α-trigermanium tetranitride, +3.6% (11-20) biaxial strain; PET-OMat-S (machine-learned potential); energy relative to the unstrained structure 32.32 meV/atom; mean in-plane stress (negative in compression) 10.88 GPa
monoclinic Au2AgNiIn2 (space group C2, monoclinic), +3% (010) biaxial strain, out-of-plane dimension fixed; vdW-DF3-opt2; N(E) within ~0.2 eV of EF 0.449 states/eV per atom
tetragonal Rb4TeSe (space group P4/mmm, tetragonal); GGA-PBEsol; bulk modulus 14 GPa
orthorhombic Ta4Au (space group Fmmm, orthorhombic), -3% (010) biaxial strain, out-of-plane dimension fixed; r²SCAN; N(E) within ~0.2 eV of EF 0.794 states/eV per atom; energy relative to the unstrained structure 50.41 meV/atom; mean in-plane stress (negative in compression) -16.35 GPa